First-principles data

Crystal & Space group & Functional & Remark & Density [g/cm³] & observed \\
\hline
Pb(XeF2)3(AsF6)2 & C2/m & r²SCAN+rVV10 & - & 4.65 & - \\
SrLaAlS4 & P21/m & DFT-r2SCAN & elastically unstable & 3.66 & - \\
Ag2AsOF5 & Imm2 & DFT-r2SCAN & - & 4.36 & - \\
LiTe3 & Im-3m, cubic & r²SCAN+rVV10 & - & 5.72 & LiTe3 (trigonal, P-3c1): density 5.53 g/cm³ (X-ray density) \\
Ag3FeO4 & I-42m & r²SCAN+U & - & 6.27 & - \\
Ba2CuTaS6 & P-3m1 & DFT-r2SCAN & - & 5.19 & - \\
AlNi6Ti5 & Immm, orthorhombic & DFT-r2SCAN & - & 6.56 & - \\
MoSe4W & Cmm2, orthorhombic & r²SCAN+rVV10 & elastically unstable & 7.85 & - \\
H14N6Na2Ni & I4/m, tetragonal & r²SCAN+rVV10 & - & 1.70 & - \\
Cu4CoBr6F & Cm & r²SCAN+U & - & 4.65 & - \\
Sr4Ru6O18F & I23 & DFT-r2SCAN & - & 5.53 & - \\
Cu2Ni2Sb4Sr3 & P-3m1, trigonal & r²SCAN+rVV10 & - & 6.11 & - \\
NH4OCN & P4/nmm, tetragonal & r²SCAN+rVV10 & - & 1.45 & density 1.342 g/cm³ (tetragonal) \\
S7Sb2Zr2 & Imm2, orthorhombic & r²SCAN+rVV10 & - & 3.83 & - \\
B6Ru8Y3 & Fmmm, orthorhombic & DFT-r2SCAN & - & 8.32 & - \\
In3Ti2Zr2 & Cmmm, orthorhombic & DFT-r2SCAN & - & 7.15 & - \\